First-principles data

Calculations on ZnCdMg2S4 (Cm) with rSCAN yield a direction-averaged hole mass mh (harmonic mean) of 0.534 m_0.

With hybrid DFT (HSE06), we obtain for MoWNbTa (F-43m) (ε_[001] = +0.75%, uniaxial) a theoretical VBM–CBM gap of 0.00 eV.

Calculations on TiNiZn5 (P4/mmm) with DFT (r2SCAN) yield a unit-cell edge length a of 4.082 Å, a lattice parameter c of 6.104 Å, a density ρ of 7.078 g/cc, a nearest-neighbor distance averaged over all atoms of 2.496 Å, a minimum distance from Zn to its nearest neighbors of 2.417 Å and a longest Zn bond length in the first coordination shell of 2.886 Å.

Calculations on BiGaInCoLa (P-1) (ordered Pmmm structure) with DFT (r2SCAN) yield an average volume per atom of 24.1 Å³/atom.

Calculations on Pt6TiAl (P4/mmm) with DFT-PBEsol yield an average volume per atom of 14.7 Å³/atom.

With DFT-PBEsol, we obtain for AlFe3 (Fm-3m) (-1% equibiaxial strain in (111)) an orbital moment m_orb of the most strongly magnetic element of 0.051 Bohr magnetons, a ΔE vs. the undeformed cell of 3.416 meV/atom and a direction-averaged in-plane stress σip (positive for tension) of -4.487 GPa.

With hybrid DFT (HSE06), we obtain for La4Pd3Li (Pmm2) (on the lattice of La4Au3Li) a theoretical VBM–CBM gap of 0.00 eV.

Calculations on Hg2Ag3CuSi2S8 (P1) (at p = 0.5 GPa) with DFT-PBEsol yield an average electron effective mass of 0.15 m_0.

With DFT-PBEsol, we obtain for Co5Pd4 (I4/mmm) a density ρ of 10.71 g/cc, a nearest-neighbor distance averaged over all atoms of 2.465 Å, a unit-cell edge length a of 7.748 Å, a lattice parameter c of 3.723 Å and an average nearest-neighbor distance at the 12-coordinate Pd site of 2.636 Å.

Calculations on Ga2Fe2O5 (P-3m1) (FM state) with PBEsol+SOC yield an average DOS within approximately ±0.4 eV of the Fermi level of 0.415 states/eV per atom, a maximum local spin moment of 3.651 Bohr magnetons and a maximum magnitude of the site-projected orbital moment of 0.055 Bohr magnetons.

With HSE06+D3, we obtain for C10H22 (P-1) a longest H bond length in the first coordination shell of 1.097 Å.

Calculations on Sc2Pt3Pd3 (Pmmm) with DFT (r2SCAN) yield an average DOS within approximately ±0.2 eV of the Fermi level of 0.753 states/eV per atom.